Crystal	Space group	Functional	Total energy minus that of the Pm configuration in which 62% of pairs are unlike [meV atom⁻¹]
In2Ga2P2SbAs	Cm, No. 8	r²SCAN	17.98